DFT results

## Cu3AuAg2In4Sn2 (space group Fmm2)
DFT-PBEsol results
density of states within about 0.4 eV of the Fermi level: 0.343 states/eV per atom
energy of mixing from Au2AgIn2Sn and Cu2AgIn2Sn in the P-4m2 structure: 2.393 meV/atom

## fct CoPt, substitutional Au on the Co site (AuCo), 1/16 substitution
N12 results
density of states within about 0.4 eV of the Fermi level: 1.246 states/eV per atom
spin polarisation near the Fermi level: -59.49 %
net spin moment of the cell: 32.77 μB
largest spin moment on one atom: 1.815 μB

## HfZr2NbN4 (space group I-4m2)
rMS-RPBEl results
density of states within about 0.4 eV of the Fermi level: 0.385 states/eV per atom

## YAu2Si2 (space group I4/mmm), As substituting for Si, 1 in 10
DFT (r2SCAN) results
density of states within about 0.4 eV of the Fermi level: 0.226 states/eV per atom

## Pd2SnP (space group Pnma)
r2SCAN+SOC results
density of states within about 0.4 eV of the Fermi level: 0.277 states/eV per atom

## MoPt3Ni3 (space group P63/m)
hybrid DFT (HSE06) results
density of states within about 0.4 eV of the Fermi level: 0.534 states/eV per atom

## MnFe2ZnN (space group P4/mmm), substitutional Ni on the Fe site (NiFe), 1/12 substitution
DFT (r2SCAN) results
density of states within about 0.4 eV of the Fermi level: 0.497 states/eV per atom
spin polarisation near the Fermi level: -61.15 %
net spin moment of the cell: 46.81 μB
largest spin moment on one atom: 3.227 μB

## CrPt6In (space group P4/mmm), substitutional Mn on the Cr site (MnCr), 1/4 substitution
DFT-PBEsol results
density of states within about 0.4 eV of the Fermi level: 0.874 states/eV per atom
spin polarisation near the Fermi level: 38.82 %
net spin moment of the cell: 11.5 μB
largest spin moment on one atom: 3.811 μB

## Au6Ag15Zn10Ni2 (space group C2/m), middle pair
DFT (r2SCAN) results
density of states within about 0.4 eV of the Fermi level: 0.327 states/eV per atom

## Hf2ZrTi5N8 (space group R3m), substitutional W on the Ti site (WTi) (site 5 of 5), with 6.67% tungsten
hybrid DFT (HSE06) results
density of states within about 0.4 eV of the Fermi level: 0.299 states/eV per atom

## PdPtSn (space group P31m), neutral interstitial C atom (C(i)), 27-atom simulation cell
DFT-PBEsol results
density of states within about 0.4 eV of the Fermi level: 0.295 states/eV per atom

## Fe6BSi2 (space group P-62m)
DFT (r2SCAN) results
density of states within about 0.4 eV of the Fermi level: 0.419 states/eV per atom
spin polarisation near the Fermi level: -55.67 %
highest zone-centre vibration of the computed cell: 611.1 cm⁻¹
largest spin moment on one atom: 2.496 μB
orbital moment of the most magnetic element: 0.043 μB

## Ti2Nb8Ge3Si3 (space group P1), neutral antisite Ti on the Si sublattice (TiSi) (site 1 of 2), 32-atom simulation cell
r2SCAN+D3(BJ)-ATM+SOC results
density of states within about 0.4 eV of the Fermi level: 0.642 states/eV per atom

## Co5Ni4 (space group I4/mmm), substitutional Au on the Co site (AuCo) (next to 8 Co and 4 Ni), 1/15 substitution
DFT-PBEsol results
density of states within about 0.4 eV of the Fermi level: 1.078 states/eV per atom
spin polarisation near the Fermi level: -61.32 %
largest spin moment on one atom: 1.703 μB

## Ti7C3N4 (space group R-3m)
DFT (r2SCAN) results
density of states within about 0.4 eV of the Fermi level: 0.320 states/eV per atom

## Y2Pt4CuGe3 (space group P-4m2), neutral Pt self-interstitial (Pt(i)), 30-atom simulation cell
HSE12 results
density of states within about 0.4 eV of the Fermi level: 0.296 states/eV per atom

## Fe5Pt4 (space group I4/mmm)
MS-B86bl results
density of states within about 0.4 eV of the Fermi level: 0.812 states/eV per atom
spin polarisation near the Fermi level: -47.61 %
largest spin moment on one atom: 2.982 μB

## AlB2-type TiB2 (space group P6/mmm), O substituting for B, 1 in 16
DFT (r2SCAN) results
density of states within about 0.4 eV of the Fermi level: 0.246 states/eV per atom

## Ta2Se (space group P4/nmm), substitutional N on the Se site (NSe), 1/8 substitution
mBEEF results
density of states within about 0.4 eV of the Fermi level: 0.482 states/eV per atom

## Ag3Zn2Al6 (space group R-3m), substitutional Sn on the Zn site (SnZn), 1/8 substitution
DFT (r2SCAN) results
density of states within about 0.4 eV of the Fermi level: 0.313 states/eV per atom

## W2RhAl5 (space group P4/mmm)
MS-PBEl results
density of states within about 0.4 eV of the Fermi level: 0.588 states/eV per atom

## VZn3Ga3 (space group R-3m), Al substituting for Zn, 1 in 12
hybrid DFT (HSE06) results
density of states within about 0.4 eV of the Fermi level: 0.259 states/eV per atom

## Mn5Si3-type Zr5Si3 (space group P63/mcm), Fe substituting for Zr (8-fold site), 1 in 20
hybrid DFT (HSE06) results
density of states within about 0.4 eV of the Fermi level: 0.363 states/eV per atom
spin polarisation near the Fermi level: -2.55 %
net spin moment of the cell: 4.129 μB
largest spin moment on one atom: 3.269 μB

## CrFeCo2 (space group P4/mmm), neutral Co-on-Cr antisite, 32-atom cell
DFT-PBEsol results
remark: doubtful
density of states within about 0.4 eV of the Fermi level: 1.124 states/eV per atom
spin polarisation near the Fermi level: -24.98 %
net spin moment of the cell: 16.24 μB
largest spin moment on one atom: 1.984 μB